DFT results

SnAuSb (F-43m, No. 216), neutral interstitial Au, 24 atoms per supercell by PBEsol -> density of states within about 0.4 eV of the Fermi level 0.373 states/eV per atom